Simulation summary

We ran GGA-PBE on MnP-type PdGe (Pnma) and found that its formation energy per atom is -0.46 eV per atom.
When Mg3SSeTe (P3m1) is calculated with SevenNet-0 (machine-learned potential), the formation energy per atom is -1.15 eV per atom.
When orthorhombic ordered Na0.75Rb0.25F (Imma) (ordered, space group Imma, 50% unlike pairs) is calculated with LDA (remark: doubtful: it includes the strain energy of another functional's geometry), the formation energy per atom is -2.69 eV per atom.
We ran rev-vdW-DF2 on MoPF (P-6m2) and found that its formation energy per atom is -0.65 eV per atom.
When W2Se3Te (P3m1) is calculated with PBE+D3(BJ), the formation energy per atom is -0.42 eV per atom.
We ran LDA on rhombohedral ordered In0.8Al0.2As0.2Sb0.8 (R3m) (remark: doubtful: it includes the strain energy of another functional's geometry) and found that its formation energy per atom is -0.08 eV per atom.
When monoclinic Al6AsSb5 (Cm) is calculated with GGA-PBEsol, the formation energy per atom is -0.15 eV per atom.
When trigonal ordered Sn0.5Ge0.5S0.5Se0.5 (P3m1) is calculated with SevenNet-l3i5 (machine-learned potential), the formation energy per atom is -0.28 eV per atom.
When SnGe4STe4 (R3m) is calculated with LDA, the formation energy per atom is -0.20 eV per atom.
When orthorhombic HfNb5N6 (Cmmm) is calculated with r²SCAN, the formation energy per atom is -1.31 eV per atom.
We ran GGA-PBE on PtNiGe (Pm) and found that its formation energy per atom is -0.30 eV per atom.
When Ag2ZnGeS4 (I-42m) is calculated with SevenNet-0 (machine-learned potential), the formation energy per atom is -0.37 eV per atom. Experiment gives Ag2ZnGeS4 (phase not stated) a formation enthalpy of -448.9 kJ/mol (298.15 K, from equilibrium with GeS, Ge and ZnS, extrapolated from about 500 K, EMF of galvanic cells).
We ran GGA-PBEsol on RuCu (Pm-3m) and found that its formation energy per atom is 0.46 eV per atom.
We ran MACE-MPA-0+D3(BJ) (machine-learned potential) on orthorhombic KNO2 (Imm2) and found that its formation energy per atom is -1.18 eV per atom. In the lab, KNO2 (orthorhombic) shows a formation enthalpy of -369.82 kJ/mol (298.15 K).
We ran r2SCAN+rVV10 on Ge4SSe3 (Pm) and found that its formation energy per atom is -0.24 eV per atom.
We ran GGA-PBE on monoclinic Sr2PtSO6 (C2/m) (remark: doubtful: it includes the strain energy of another functional's geometry) and found that its formation energy per atom is -1.59 eV per atom.